Simulation summary

With HSEsol, we obtain for the cesium cadmium arsenide CsCdAs (P6<sub>3</sub>/mmc) a formation energy per atom of -0.46 eV atom⁻¹.
With DFT (PBE), we obtain for BaMg intermetallic (Pm-3m) a formation energy per atom of -0.06 eV atom⁻¹.
Calculations on the rubidium aluminum telluride RbAlTe<sub>2</sub> (C2/c) with DFT (PBE) yield a formation energy per atom of -0.81 eV atom⁻¹.
Calculations on PrMg4Zn (R3m) with DFT (r2SCAN) yield a formation energy per atom of -0.07 eV atom⁻¹.
Calculations on the copper tin sulfide Cu<sub>2</sub>SnS<sub>4</sub> (R-3m) with DFT (PBE) yield a formation energy per atom of -0.29 eV atom⁻¹.
Calculations on the lithium magnesium vanadium fluoride LiMgVF<sub>7</sub> (C2) with r2SCAN+U yield a formation energy per atom of -3.29 eV atom⁻¹.
Calculations on LiLa2SbO6 (P21/c) with DFT (r2SCAN) yield a formation energy per atom of -2.87 eV atom⁻¹.
Calculations on Y<sub>2</sub>Co<sub>2</sub>In intermetallic (Cmmm) with DFT (r2SCAN) yield a formation energy per atom of -0.34 eV atom⁻¹.
Calculations on the sodium thallium telluride NaTlTe<sub>2</sub> (I-42d) with DFT (r2SCAN) yield a formation energy per atom of -0.52 eV atom⁻¹.
Calculations on the rubidium manganese chloride RbMnCl<sub>4</sub> (P4/mmm) with r2SCAN+U yield a formation energy per atom of -1.54 eV atom⁻¹.
With DFT (r2SCAN), we obtain for the lithium manganese tin arsenide Li<sub>3</sub>Mn<sub>2</sub>SnAs (Imma) a formation energy per atom of -0.44 eV atom⁻¹.
With DFT (r2SCAN), we obtain for SrAg<sub>4</sub>In intermetallic (P-6m2) a formation energy per atom of -0.23 eV atom⁻¹.
Calculations on Al<sub>2</sub>Be<sub>10</sub>C<sub>5</sub>N<sub>2</sub> (R-3m) (without spin polarization) with DFT (r2SCAN) yield a formation energy per atom of -0.51 eV atom⁻¹.
Calculations on the hafnium cobalt boride HfCo<sub>3</sub>B (P4/mbm) with DFT (r2SCAN) yield a formation energy per atom of -0.37 eV atom⁻¹.
Calculations on the cesium copper vanadium sulfide Cs<sub>2</sub>CuVS<sub>4</sub> (Fddd) with DFT (PBE) yield a formation energy per atom of -1.07 eV atom⁻¹.
Calculations on BaCa<sub>2</sub>Tl intermetallic (I-4) with r2SCAN+rVV10 yield a formation energy per atom of -0.29 eV atom⁻¹.